First-principles data

rev-vdW-DF2 gives Mo3Si(110)-Si surface carrying an atomic F adlayer (surface cell area 1.35 nm²) (remark: not checked against measurements; the surface itself rearranges) an average formation energy per adsorbate at a coverage of 8.9 nm⁻², relative to gas-phase F2 of -3.72 eV, an average formation energy per adsorbate at a coverage of 11.8 nm⁻², relative to gas-phase F2 of -3.67 eV and an average formation energy per adsorbate at a coverage of 14.8 nm⁻², relative to gas-phase F2 of -3.62 eV. optB88-vdW//rev-vdW-DF2 gives the CHC adlayer on the Si-terminated C49-TiSi2(021) surface (a < c < b) (surface cell area 1.36 nm²) (remark: not checked against measurements) an E_f per adsorbate at 0.7 nm⁻² (average, referenced to CH4(g) and H2(g)) of 2.60 eV and an E_f per adsorbate at 3.7 nm⁻² (average, referenced to CH4(g) and H2(g)) of 2.62 eV. optB88-vdW//rev-vdW-DF2 predicts that an adlayer of CHC on Rh(111) (1.01 nm² cell) has an E_f per adsorbate at 1.0 nm⁻² (average, referenced to CH4(g) and H2(g)) of 2.57 eV, an E_f per adsorbate at 2.0 nm⁻² (average, referenced to CH4(g) and H2(g)) of 2.60 eV and an E_f per adsorbate at 3.0 nm⁻² (average, referenced to CH4(g) and H2(g)) of 2.61 eV. r2SCAN+rVV10//rev-vdW-DF2 predicts that H adlayer on the mixed Al/Ru-terminated RuAl(110) surface (surface cell area 1.01 nm²) (remark: not checked against measurements; the slab's lower magnetic state isn't used) has an average formation energy per adsorbate at a coverage of 1.0 nm⁻², relative to gas-phase H2 of -0.80 eV, an average formation energy per adsorbate at a coverage of 3.9 nm⁻², relative to gas-phase H2 of -0.84 eV, an average formation energy per adsorbate at a coverage of 7.9 nm⁻², relative to gas-phase H2 of -0.85 eV, an average formation energy per adsorbate at a coverage of 9.9 nm⁻², relative to gas-phase H2 of -0.77 eV, an average formation energy per adsorbate at a coverage of 11.8 nm⁻², relative to gas-phase H2 of -0.72 eV and an average formation energy per adsorbate at a coverage of 13.8 nm⁻², relative to gas-phase H2 of -0.69 eV. optB88-vdW//rev-vdW-DF2 predicts that a layer of adsorbed Cl atoms on Ni/Si-terminated NiSi(010) (lattice parameters b < a < c) (surface cell area 1.16 nm²) (remark: not checked against measurements) has an average formation energy per adsorbate at a coverage of 11.3 nm⁻², relative to gas-phase Cl2 of -1.58 eV. rev-vdW-DF2 predicts that BH overlayer on Ru(10-15) (surface cell area 1.35 nm²) (remark: the surface itself rearranges) has an E_f per adsorbate at 20.7 nm⁻² (average, referenced to BH3(g) and H2(g)) of -1.74 eV, an E_f per adsorbate at 21.4 nm⁻² (average, referenced to BH3(g) and H2(g)) of -1.70 eV and an E_f per adsorbate at 23.6 nm⁻² (average, referenced to BH3(g) and H2(g)) of -1.54 eV. rev-vdW-DF2 predicts that an adlayer of CHC on W(110) (1.14 nm² cell) has an E_f per adsorbate at 0.9 nm⁻² (average, referenced to CH4(g) and H2(g)) of 0.70 eV, an E_f per adsorbate at 1.8 nm⁻² (average, referenced to CH4(g) and H2(g)) of 0.67 eV, an E_f per adsorbate at 2.6 nm⁻² (average, referenced to CH4(g) and H2(g)) of 0.65 eV, an E_f per adsorbate at 3.5 nm⁻² (average, referenced to CH4(g) and H2(g)) of 0.65 eV, an E_f per adsorbate at 4.4 nm⁻² (average, referenced to CH4(g) and H2(g)) of 0.81 eV and an E_f per adsorbate at 5.3 nm⁻² (average, referenced to CH4(g) and H2(g)) of 0.92 eV. r2SCAN+rVV10//rev-vdW-DF2 gives an overlayer of Mo atoms on hexagonal MoSi2(10-11) (Si termination) (surface cell area 1.07 nm²) (remark: not checked against measurements; lies above a mixture of thinner and denser layers in rev-vdW-DF2) an E_form per adsorbate (mean, 16.9 nm⁻², μ_Mo = bulk Mo) of 0.68 eV and an E_form per adsorbate (mean, 17.8 nm⁻², μ_Mo = bulk Mo) of 0.68 eV. rev-vdW-DF2 gives C adlayer on the mixed Co/Si-terminated CoSi2(110) surface (surface cell area 1.21 nm²) (remark: not checked against measurements) an E_f per adsorbate at 0.8 nm⁻² (average, referenced to CH4(g) and H2(g)) of 2.22 eV and an E_f per adsorbate at 2.5 nm⁻² (average, referenced to CH4(g) and H2(g)) of 2.35 eV. optB88-vdW//rev-vdW-DF2 predicts that adsorbed CH2CHCH2 on the Al/Co-terminated (110) surface of CoAl (surface cell area 0.91 nm²) (remark: not checked against measurements; lies above a mixture of thinner and denser layers in rev-vdW-DF2) has an E_f per adsorbate at 5.5 nm⁻² (average, referenced to CH4(g) and H2(g)) of 2.74 eV. optB88-vdW//rev-vdW-DF2 gives an adlayer of atomic Sc on Sc/Si-terminated ScSi(010) (axes c < a < b) (surface cell area 1.16 nm²) (remark: not checked against measurements; at best metastable in rev-vdW-DF2; the program warned about an electronic state) an E_form per adsorbate (mean, 12.0 nm⁻², μ_Sc = bulk Sc) of 0.23 eV. optB88-vdW//rev-vdW-DF2 gives H adlayer on the mixed Al/Ir-terminated IrAl(110) surface (surface cell area 1.02 nm²) (remark: not checked against measurements) an average formation energy per adsorbate at a coverage of 15.6 nm⁻², relative to gas-phase H2 of -0.45 eV, an average formation energy per adsorbate at a coverage of 17.6 nm⁻², relative to gas-phase H2 of -0.35 eV, an average formation energy per adsorbate at a coverage of 21.5 nm⁻², relative to gas-phase H2 of -0.16 eV and an average formation energy per adsorbate at a coverage of 23.5 nm⁻², relative to gas-phase H2 of -0.09 eV. RPBE//rev-vdW-DF2 predicts that adsorbed CH3O on the Hf/N-terminated (100) surface of HfN (surface cell area 1.03 nm²) (remark: not checked against measurements; the surface itself rearranges; lies above a mixture of thinner and denser layers in rev-vdW-DF2; the program warned about an electronic state) has an adlayer energy of formation normalized per adsorbate, 10.7 adsorbates per nm², reference gases CH4, H2O and H2 of 0.49 eV. rev-vdW-DF2 predicts that Al/Mo(111) adlayer system with atomic Al (surface cell area 1.2 nm²) (remark: not checked against measurements; lies above a mixture of thinner and denser layers in rev-vdW-DF2) has an E_form per adsorbate (mean, 2.5 nm⁻², μ_Al = bulk Al) of -1.36 eV. r2SCAN+rVV10//rev-vdW-DF2 predicts that CN adlayer on Al-terminated Al3Ti(110) (surface cell area 1.4 nm²) (remark: not checked against measurements; the surface itself rearranges; may be far too high, as forms that rebuild the surface were set aside) has an adlayer energy of formation normalized per adsorbate, 7.1 adsorbates per nm², reference gases CH4, NH3 and H2 of 2.32 eV and an adlayer energy of formation normalized per adsorbate, 8.6 adsorbates per nm², reference gases CH4, NH3 and H2 of 2.43 eV. RPBE//rev-vdW-DF2 gives SiCl overlayer on Ni(111) (surface cell area 0.85 nm²) (remark: not checked against measurements; at best metastable in rev-vdW-DF2; a forced packing, past saturation) an adlayer energy of formation normalized per adsorbate, 13.0 adsorbates per nm², reference gases SiH4, HCl and H2 of -0.07 eV.